We ran r2SCAN-D4//ωB97X-D3(BJ) on the gas-phase dissociative ionization e⁻ + BH2(OEt) → BH2⁺ + OEt + 2 e⁻ (remark: not checked against measurements; a structure keeps a stray imaginary mode) and found that its reaction threshold energy from thermochemistry at 0 K is 14.20 eV.

When the gas-phase dissociative electron attachment e⁻ + IrCp(chd) → Ir(chd) + Cp⁻ (chd: 1,3-cyclohexadiene) is calculated with B2GP-PLYP-D3(BJ)//ωB97X-D3(BJ) (remark: not checked against measurements), the reaction threshold energy from thermochemistry at 0 K is 3.87 eV.

When the gas-phase electron-impact dissociative ionization TaCl2 + e⁻ → Cl⁺ + TaCl + 2e⁻ is calculated with r2SCAN-D4//ωB97X-D3(BJ) (remark: not checked against measurements; includes a large, rough spin-orbit shift; a ground state's spin is unsure), the reaction threshold energy from thermochemistry at 0 K is 18.48 eV.

We ran BEEF-vdW on rescaled rev-vdW-DF2 geometries on outward oxygen transport at the (111)-oriented platinum surface (O_sub → O_ads at 2.1 atoms nm⁻², minimum-energy sites, subsurface site taken within the first 2.15 Å) and found that its overall activation energy (no ZPE) is 0.65 eV.

We ran PBEsol on rescaled r2SCAN geometries on an unsupported 0.59-nm-thick nanosheet with (001) faces, made of AsNb (I4_1md) (4-atomic-layer slab, asymmetric termination, ordered N adsorption on the Nb-terminated top side at a coverage of 8.3 × 10¹⁴ atoms/cm²) (remark: not checked against measurements) and found that its E_ads per N atom (vs. ½ N2, negative = exothermic, ZPE excluded) is -0.87 eV.

We ran B3LYP-D4/C-PCM on the second intermediate in the aqueous cleavage of the Si-H bond of SiHF2-H by OH⁻ (3 further explicit waters, etchant at 1 mol/L, associative path; at this point: with the bond broken and a new group on the center) and found that its length of the Si–H bond to the leaving group is 3.776 angstrom, its length of the new Si-O bond is 1.596 angstrom and its bond angle between the newly attached and departing groups is 75 °.

We ran LAK on r2SCAN geometries on a Zn atom (bonded to 3 O at 1.88 to 2.00 Å) in low-density non-crystalline InGaZnO4 (mass density 5.53 g/cm³) (quenched structure 5, no defects) (remark: such values missed their lab check; a learned potential made the glass) and found that its C_Q (e²qQ/h) of ⁶⁷Zn is 48.9 MHz.

We ran ωB97M-V//r2SCAN+rVV10 on the reaction Zn* + F* + SiCl4(g) → ZnCl* + SiFCl3(g) at a top Zn atom (originally bonded to 5 F) on ZnF2(110) (cell area 1.65 nm²) (remark: not checked against measurements) and found that its ΔE of ligand uptake is -0.81 eV.

We ran LAK on r2SCAN geometries on an In atom (bonded to 6 O; 2.71 Å from the defect) at interstitial H (charge -1; as a hydroxyl; nearest metals Ga at 2.4 Å, In at 2.7 Å, In at 2.9 Å, Zn at 2.9 Å and In at 3.1 Å) in amorphous multicomponent oxide with In, Ga and Zn cations in a mole ratio of 2:1:1 (remark: such values missed their lab check, which had only other elements; a learned potential made the glass; the structure isn't a minimum in HSE06; it may ionize in a larger cell; metals trap two of the electrons, and in HSE06 such forms are almost never as stable as charge +1; includes a lasting rearrangement of the glass) and found that its C_Q (e²qQ/h) of ¹¹⁵In is -94 MHz.

When the reaction H* → H(g) (desorption of a radical) at a surface C atom on H-covered diamond(001)-2×1 (1.01 nm² cell) is calculated with ωB97M-V//r2SCAN+rVV10 (remark: not checked against measurements), the desorption energy is 4.84 eV.

When an O atom (bonded to 1 Ga and 3 Zn; 2.80 Å from the defect) at interstitial H (charge -1; as H on metal; nearest metals Ga at 1.6 Å, Zn at 2.1 Å, In at 2.7 Å, Zn at 3.2 Å and Ga at 3.3 Å) in amorphous multicomponent oxide with In, Ga and Zn cations in a mole ratio of 1:3:6 is calculated with LAK on r2SCAN geometries (remark: such values missed their lab check; a learned potential made the glass; usually not the lowest form at this charge; includes a lasting rearrangement of the glass), the C_Q(¹⁷O) is 2.37 MHz.

When Sr3Au2 (R-3) (r2SCAN structure) is calculated with LAK, the (ρ₀λ)_a, constant mean free path is 40.5 ×10⁻¹⁶ Ω m², the resistivity–mean free path product for transport along c, constant-λ approximation is 25.7 ×10⁻¹⁶ Ω m² and the ρ×λ figure of merit (constant mean free path, from the isotropic average of the conductivity tensor) is 34.0 ×10⁻¹⁶ Ω m².

When MoSi2-type Ti2Zn (I4/mmm) (geometry optimized at the r²SCAN level) is calculated with r2SCAN meta-GGA, the (ρ₀λ)_a, constant mean free path is 9.99 ×10⁻¹⁶ Ω m², the resistivity–mean free path product for transport along c, constant-λ approximation is 13.9 ×10⁻¹⁶ Ω m² and the ρ×λ figure of merit (constant mean free path, from the isotropic average of the conductivity tensor) is 11.0 ×10⁻¹⁶ Ω m².

We ran HSE06 (partly with r2SCAN force constants) + T-matrix and Boltzmann transport on O on C's site in 4H-SiC (P63mc) (4H polytype, hexagonal (h) C site, charge +1, 1 unpaired electron, no free-carrier scattering, 1e20 defects/cm³) (remark: the same calculation in r2SCAN missed its lab check on dopants that give free carriers; the defect's scattering is probably a little low; leaves out scattering by the defect's spin or reorientation; from a small supercell, whose images affect the defect strongly) and found that its mean phonon-defect scattering rate at 2 THz (force-constant perturbation only) is 0.34 ns⁻¹, its mean phonon-defect scattering rate at 3 THz (force-constant perturbation only) is 2.0 ns⁻¹, its mean phonon-defect scattering rate at 4 THz (force-constant perturbation only) is 8.4 ns⁻¹, its mean phonon-defect scattering rate at 6 THz (force-constant perturbation only) is 120 ns⁻¹, its mean phonon-defect scattering rate at 8 THz (force-constant perturbation only) is 130 ns⁻¹ and its mean phonon-defect scattering rate at 12 THz (force-constant perturbation only) is 91 ns⁻¹.

We ran harmonic transition-state theory on r2SCAN+rVV10//rev-vdW-DF2 on the reaction SiCl* → Cl* + Si* on Sc/Si-terminated ScSi(010) (axes c < a < b) (remark: the same calculation in rev-vdW-DF2 missed its lab check on barriers; a bond is so stretched that an adsorbate may be little more than its pieces) and found that its log10 of the rate constant of the forward reaction in s⁻¹ at 200 °C is 12.4, its log10 of the rate constant of the forward reaction in s⁻¹ at 300 °C is 12.4 and its log10 of the rate constant of the forward reaction in s⁻¹ at 400 °C is 12.4.

When gaseous W(CO)5(CNMe) (name: pentacarbonyl(methyl isocyanide)tungsten) is calculated with ωB97M-V without VV10//ωB97X-D3(BJ) (remark: not checked against measurements), the rotationally averaged electronic polarisability in the static limit is 25.4 Å3.

When the aqueous cleavage of the Si-F bond of Si(OSiH3)3-F (a cluster model of fluorinated SiO2) by water (helped by NH3) (3 further explicit waters, etchant at 1 mol/L, associative path) is calculated with ωB97M-V/C-PCM//B3LYP-D4 (remark: this method missed its lab check), the activation free energy at 25 °C (largest rise from the reactants or any earlier minimum) is 51.7 kJ/mol and the per-bond log10 TST rate (rate in s⁻¹) for 1 M etchant at T = 25 °C is 3.7.

When an O atom (bonded to 3 Ga; 2.82 Å from the defect) at an O vacancy holding one H (charge +1; as H on metal; the missing O was bonded to 1 In and 2 Ga; nearest metals Ga at 1.9 Å, Ga at 2.0 Å, In at 2.3 Å, In at 3.3 Å and Ga at 3.5 Å) in In-Ga-O in the amorphous phase (In:Ga at. ratio 1:2) is calculated with r2SCAN meta-GGA (remark: not checked against measurements; a learned potential made the glass; without the cell's charged background, about 0.2 eV higher per unit of positive charge; with the core hole its sign may differ), the initial-state contribution to the O 1s binding energy shift from the average over O atoms in the defect-free film is 0.48 eV and the initial-state O 1s core-level shift (CLS) from the same atom's binding energy in the pristine structure is 0.10 eV.

When a C-on-N substitution paired with a C-on-N substitution in β-N4Si3 (charge -1, spin 1/2, on the N site with 3 Si at a mean 1.73 Å and the N site with 3 Si at a mean 1.73 Å, about C3h symmetry, nucleus: Si with 4 N at 1.73 Å, 3.88 Å from the atom with the most spin, mean of 3 alike) is calculated with PBEsol on HSE06 geometries (remark: this charge is never the stable one; the isotropic part lacks core polarization), the isotropic ²⁹Si hyperfine parameter A_iso is 0.70 MHz and the ²⁹Si anisotropic hyperfine parameter b (with A∥ = a + 2b) is 0.17 MHz.

When a C-on-O substitution in monoclinic HfO2 (P2_1/c) (charge -2, on the O site with 4 Hf at 2.14 to 2.25 Å, atom: O with 3 Hf at 1.99 to 2.17 Å, 2.6 Å from the defect) is calculated with r2SCAN meta-GGA, the ground-state Bader charge of O is -1.29 e and the defect-induced change in the Bader charge on oxygen is 0.00 e.

When the reaction SiCl3* → SiCl2* + Cl* on Si-terminated tetragonal WSi2(112) is calculated with harmonic transition-state theory on rev-vdW-DF2 (remark: this method missed its lab check on barriers), the log10 of the rate constant of the forward reaction in s⁻¹ at 200 °C is 10.0, the log10 of the rate constant of the forward reaction in s⁻¹ at 300 °C is 10.5, the log10 of the rate constant of the forward reaction in s⁻¹ at 400 °C is 10.7 and the log10(k_rev/s⁻¹) at 300 °C, per site at unit coverages is 6.9.

When a C-on-O substitution in monoclinic O2Zr (P2_1/c) (charge -1, spin 1/2, on the O site with 4 Zr at a mean 2.21 Å, about C1 symmetry, nucleus: Zr with 6 O at 2.07 to 2.32 Å and 1 C at 2.19 Å, 2.19 Å from the atom with the most spin) is calculated with PBEsol on HSE06 geometries (remark: this charge is never the stable one; the isotropic part is numerically unsure by about 3 MHz; the isotropic part lacks core polarization), the isotropic hyperfine parameter a for zirconium-91 is -30.7 MHz.

We ran HSE06 on r2SCAN+rVV10 geometries on 2H-MoS2 (space group P63/mmc) with Ta replacing 4.17% of the Mo atoms (7.7×10²⁰ cm⁻³) (non-SOC calculation, bulk layered phase, ordered array of charge-neutral dopants, undoped lattice constants from r2SCAN+rVV10) (remark: not checked against measurements) and found that its energy difference between the valence band edge and the Fermi level (E_v − E_F) is 0.390 eV and its Fermi level position below the conduction band minimum is 1.777 eV.

When Ca in place of Pb at the head-to-tail 90° domain wall on (101) in tetragonal PbTiO3 (charge 0, defect at (0, 0, 0) of the non-polar parent's cell, one defect per 89 Å² of wall) is calculated with r2SCAN on r2SCAN+rVV10 geometries (remark: not checked against measurements), the defect-to-DW binding energy (positive means attraction) is 0.003 eV and the magnitude of ΔE between the domains on either side of the wall is 0.001 eV.

We ran PBE0-D3(BJ)/SMD//B3LYP-D4 on the aqueous cleavage of the Si-N bond of Si(OH)3-NHSiH3 (a cluster model of silicon nitride) by water (helped by HF) (3 further explicit waters, etchant at 1 mol/L, associative path) (remark: this method missed its lab check; ωB97M-V's Si-N barriers are far below those from measured etch rates) and found that its ΔG‡ at 25 °C (maximum rise in G from the reactants or any prior on- or off-path minimum) is 55.1 kJ/mol and its per-bond log10 TST rate (rate in s⁻¹) for 1 M etchant at T = 25 °C is 3.1.

When O-deficient, Mg-doped monoclinic Hf0.5Zr0.5O2 (P21/c), 6.25% of cation sites holding Mg and 3.12% of O sites empty for charge neutrality (in-plane cell vectors of the polar phase's (111) plane scaled by +2% biaxial strain, own orientation of lowest energy, one special quasi-random Hf15Zr15Mg2O62 cell) is calculated with r2SCAN meta-GGA (remark: not checked against measurements), the ε_r^S (static, mean) is 19.9, the zero-frequency out-of-plane permittivity, strain-clamped, with long axis roughly 55° and twofold axis roughly 55° from the film normal and the normal in the obtuse monoclinic angle is 19.5, the ⟨ε_∞⟩ is 4.68, the minimum principal static dielectric constant (clamped, constant strain) is 17.0, the intermediate principal static κ at fixed strain is 20.2 and the greatest principal value of the static relative permittivity tensor at zero strain change is 22.5.

When the gas-phase reaction S(OEt)2 → S(OH)(OEt) + C2H4 is calculated with ωB97M(2)//ωB97M-V (remark: not checked against measurements), the enthalpy of activation, ΔH‡, at T = 298 K for one step is 245.5 kJ/mol.

When the gas-phase dissociative ionization e⁻ + SeCl(SH) → Se(SH)⁺ + Cl + 2 e⁻ is calculated with r2SCAN-D4//ωB97X-D3(BJ) (remark: not checked against measurements; a ground state's spin is unsure), the reaction threshold energy from thermochemistry at 0 K is 11.44 eV.

When an N atom (in a molecule with no bond to the surface; bonded to 2 C and Si; accepting an H bond from O) of intact adsorbed SiH3(NiPr2) on α-cristobalite SiO2(101) with 4.9 single silanols per nm² (coverage 0.61 per nm²) is calculated with HSE06 ΔSCF on r2SCAN+rVV10 geometries (remark: not checked against measurements), the ΔE_B(N 1s) relative to gaseous SiH3(NiPr2) (reference N bound to 2 C and Si) is 0.49 eV.

When an O vacancy with extra NH, near the a-HfO2/a-In2O3 interface (d_int = 6.5 Å (in a-In2O3, from interface #1)) is calculated with HSE06 hybrid DFT (remark: one site in one model; the passivant doesn't stay bonded at the defect), the net spin polarization N↑ − N↓ in charge state +2 is 0.00 Bohr magnetons.

We ran PBE0-D3(BJ)//ωB97X-D3(BJ) on the gas-phase electron-impact dissociative ionization AlHI + e⁻ → H⁺ + AlI + 2e⁻ (remark: not checked against measurements) and found that its reaction threshold energy from thermochemistry at 0 K is 15.24 eV.

When one additional Ga atom in an amorphous borosilicate network with four B atoms per 15 Si atoms (charge +3 e, most stable site in each amorphous cell, cell-averaged) is calculated with r2SCAN meta-GGA (remark: this method missed its lab check; the glass is a bond-switching model), the separation of the gallium atom from its closest neighbor is 1.90 angstrom.